First-principles data

1. h-BN (P63/mmc), Be on B's site next to Si on B's site, at the measured lattice, charge -1, spin 1/2, about C1 symmetry, nucleus: N with 2 B at 1.41 to 1.44 Å and 1 Si at 1.70 Å, 1.7 Å from the atom with the most spin: HSE06 (remark: this charge is never the stable one) isotropic ¹⁴N hyperfine coupling a 19.3 MHz, axial ¹⁴N hyperfine coupling b (A∥ = a + 2b) 2.93 MHz, quadrupole coupling eQVzz/h of ¹⁴N -0.95 MHz, field-gradient asymmetry η 0.23, net spin on the atom (in its Voronoi cell) 0.056 electrons, net s spin on the atom (in its PAW sphere) 0.007 electrons
2. InAlP2 (indium aluminum phosphide) (P-4m2), K replacing In (K_In): HSE06 transition level above valence band (+1/0) 0.43 eV, transition level below conduction band (+1/0) 1.84 eV, transition level above valence band (0/-1) 0.81 eV, transition level below conduction band (0/-1) 1.46 eV, transition level above valence band (-1/-2) 1.18 eV, transition level below conduction band (-1/-2) 1.09 eV
3. B diffusion along the Σ7 (321)[-111] symmetric tilt grain boundary in bcc Mo: RPBE (remark: the same calculation in r2SCAN missed its lab check) migration barrier of the interstitial B (along [-111]) 0.74 eV, migration barrier of the interstitial B (along [1-45]) 3.21 eV
4. gaseous Nb(SiMe3)Cl4, name: tetrachloro(trimethylsilyl)niobium: ωB97M-V without VV10//ωB97X-D3(BJ) (remark: not checked against measurements) mean static electronic polarizability 25.3 Å³
5. conversion of the ring species cyclo[C(CH2CH3)(SiH)CHCHCHCH]* to cyclo[C(CH2CH3)(Si)CHCHCHCH]* with release of H* onto Co/Si-terminated CoSi2(110): harmonic transition-state theory on rev-vdW-DF2 (remark: this method missed its lab check on barriers) log10 of the forward rate constant in s⁻¹ (200 °C) 9.1, log10 of the forward rate constant in s⁻¹ (300 °C) 10.2, log10 of the forward rate constant in s⁻¹ (400 °C) 10.9, log10 of the backward rate constant in s⁻¹ (300 °C, per site at unit coverages) 8.0
6. amorphous 1:2:1 indium-gallium-zinc oxide, O atom (bonded to 1 In, 2 Ga and 1 Zn at 1.88 to 2.21 Å), non-defective cell, melt-quench realization 6: LAK on r2SCAN geometries (remark: such values missed their lab check; a learned potential made the glass; the sign means little, as η is near 1) quadrupole coupling C_Q of ¹⁷O -2.29 MHz
7. oxygen vacancy near the a-La2O3/a-HfO2 interface, site in the amorphous HfO2 film, 3.2 Å off interface 1, CN = 4 (Hf): r²SCAN (remark: one site in one model; one charge is only metastable; the glass itself may hold the carrier; the defect moves or rebonds away from this site; not converged with the cell's size; a lower structure may be missing; the same calculation in HSE06 missed its lab check) transition level above valence band of amorphous La2O3 (+2/+1) 3.78 eV
8. wurtzite AlN (P63mc), Sc–vacancy complex (Sc_Al–V_Al), spin magnetic moments of 3 and 2 μB in charge states 0 and -1, respectively: DD-r2SCAN (remark: the spin is unsure; such values missed their lab check) vertical emission energy if radiative (electron capture at charge 0) 3.51 eV, vertical photoionization energy (electron release from charge -1) 5.04 eV, vertical emission energy if radiative (hole capture at charge -1) 1.61 eV, vertical photoionization energy (hole release from charge 0) 3.14 eV